First-principles data

[r2SCAN+rVV10] Pt(001) on La2SiO5(100) (X1 oxyorthosilicate structure) (remark: this method failed a lab check: a work of adhesion's change between two substrates): work of separation W_sep = 1.23 J/m², adhesion work (no more than twice the surface energy of the metal) = 1.23 J/m², contact angle θ = 120 degrees
[r2SCAN with HSE06 band edges] Si(110)/Lu3Si5 interface: n-type Schottky barrier height = 0.750 eV, p-type Schottky barrier height = 0.369 eV
[r2SCAN+rVV10 with HSE06 band edges] film of MgBr2(0001) on CaZn2P2(0001), fit 2: valence band discontinuity ΔEv (positive if higher in MgBr2) = -3.50 eV, conduction band discontinuity ΔEc (positive if higher in MgBr2) = 0.460 eV
[HSE06 with r2SCAN's spin-orbit shift] vertical TeO2/PtO2 heterostructure of monolayers: calculated band gap Eg of PtO2 = 3.43 eV, calculated band gap Eg of TeO2 = 3.67 eV
[r2SCAN+rVV10 with HSE06 band edges] film of CdTe(111)A on BaI2(001), fit 2: valence band discontinuity ΔEv (positive if higher in CdTe) = 1.13 eV, conduction band discontinuity ΔEc (positive if higher in CdTe) = -1.48 eV
[r2SCAN] epsilon-NbN in P63/mmc: modulus of elasticity in shear = 221 GPa, E-modulus = 543 GPa [experiment: NbN (hexagonal): Young's modulus = 480 GPa; NbN (phase not stated): shear modulus = 156 GPa (isotropic average)]
[r2SCAN+rVV10 with HSE06 band edges] Fm-3m Au(100) on Pm-3m KTaO3(100) (remark: this method failed a lab check: a barrier's change between two metals on one substrate): n-type Schottky barrier height = 2.10 eV, p-type Schottky barrier height = 1.33 eV
[r2SCAN] ZrTe in P-6m2: ρ = 7.49 g/cm3, energy relative to competing phases = -26 meV/atom, cohesive energy = 5.02 eV per atom, density of states at the Fermi level = 0.12 per eV per atom
[HSE06 with spin–orbit coupling] interface of SiGe (Ge fraction 0.5) with SiGe (Ge fraction 0.0625) on a (001) Si substrate: conduction band discontinuity ΔEc (positive if higher in Si0.9375Ge0.0625) = -0.164 eV, valence band discontinuity ΔEv (positive if higher in Si0.5Ge0.5) = 0.456 eV, calculated band gap Eg of Si0.5Ge0.5 = 0.781 eV, calculated band gap Eg of Si0.9375Ge0.0625 = 1.07 eV
[r2SCAN+rVV10] CaCO3(10-11) on ZnO(11-20): work of separation W_sep = 0.797 J/m², shortest film–substrate distance = 1.99 Å, interface dipole Δ = -0.882 eV
[r2SCAN+rVV10] monolayer PtTe2 in contact with NiSi2(110): work per unit area to rigidly separate the interface = 0.630 J/m², height of the monolayer above the substrate surface = 2.58 Å, work function Φ of the contact = 4.76 eV, vacuum level change (sheet-covered minus bare surface) = -0.184 eV
[r2SCAN] W4VB3 in P4/mbm: magnetic moment per atom = 0.0 μB/atom
[r2SCAN+rVV10] YNi2(111) on hexagonal BN(0001) (remark: this method failed a lab check: work of separation): work of separation W_sep = 0.949 J/m²
[r2SCAN+rVV10 with HSE06 band edges] film of Ar(100) on BaTiF6(10-10): valence band discontinuity ΔEv (positive if higher in Ar) = -0.278 eV, conduction band discontinuity ΔEc (positive if higher in Ar) = 3.50 eV
[r2SCAN+rVV10] Ir(100) on NiGe(011): work of separation W_sep = 3.79 J/m², shortest film–substrate distance = 2.34 Å, contact potential difference (CPD) = 0.931 eV
[r2SCAN+rVV10 with HSE06 band edges] film of KBr(110) on AgI(110), fit 2: valence band discontinuity ΔEv (positive if higher in KBr) = -1.70 eV, conduction band discontinuity ΔEc (positive if higher in KBr) = 1.54 eV